At the transition-state theory on HSE06-D3(BJ)//r2SCAN+rVV10 level, the etch step (*Ge)2SiCl2 → the surface without it + SiCl2(g) (SiCl2 leaving; once the site has reacted with 1 Cl2; Ge in place of two of the site's Si neighbours) on Si(100)-(2×1), with one Cl on each dimer atom (1.18 nm² cell) (remark: r2SCAN+rVV10 missed its lab check on barriers; a lower path may exist; includes the strain of a crowded layer) shows a log10(k/s⁻¹) for barrier crossing at 25 °C of -5.3, a log10(k/s⁻¹) for barrier crossing at 250 °C of 3.1 and a log10(k/s⁻¹) for barrier crossing at 600 °C of 7.6.
At the transition-state theory on HSE06-D3(BJ)//r2SCAN+rVV10 level, the etch step (*O)3Si(OH) + HF(g) + H2O(g) → (*O)2SiF(OH) + *OH + H2O(g) (HF breaking the Si-O back bond, with H2O as the proton's relay) on amorphous SiO2 surface bearing 4.1 OH per square nanometre (at one SiO₄ unit with initial-state Si–O distances of 1.59, 1.61, 1.64 and 1.65 Å, lateral cell area 1.45 nm²) (remark: r2SCAN+rVV10 missed its lab check on barriers; one patch of a glass that a learned potential made; one site of one small amorphous model; the surface is metastable, as it has a lower form) shows a log10 of the rate coefficient in s⁻¹ for crossing the activation barrier from the adsorbed state, 25 °C of -7.6, a log10 of the rate coefficient in s⁻¹ for crossing the activation barrier from the adsorbed state, 250 °C of 0.4 and a log10 of the rate coefficient in s⁻¹ for crossing the activation barrier from the adsorbed state, 600 °C of 4.7.
At the transition-state theory on HSE06-D3(BJ)//r2SCAN+rVV10 level, the reaction AsH3(g) → AsH2* + H* (dissociative adsorption) at two bonded surface atoms (bare Ge and bare Ge) on hydrogen-passivated silicon (110) surface outside the reaction site (surface supercell of 1.25 nm²) (remark: r2SCAN+rVV10 missed its lab check on barriers) shows a lg(k/s⁻¹), adsorbed state → TS, at 800 °C of 9.7 and a lg(k/s⁻¹), adsorbed state → TS, at 1000 °C of 10.1.
According to transition-state theory on HSE06-D3(BJ)//r2SCAN+rVV10, the reaction AlCl3(g) → AlCl2* + Cl* (dissociative adsorption; AlCl2 goes to the Ga atom and Cl to the N atom) at two bonded surface atoms (bare Ga and bare N) on adsorbate-free GaN(10-10) (surface supercell of 1.32 nm²) (remark: r2SCAN+rVV10 missed its lab check on barriers) has a lg(k/s⁻¹), adsorbed state → TS, at 700 °C of -8.8, a lg(k/s⁻¹), adsorbed state → TS, at 900 °C of -5.0 and a lg(k/s⁻¹), adsorbed state → TS, at 1100 °C of -2.3.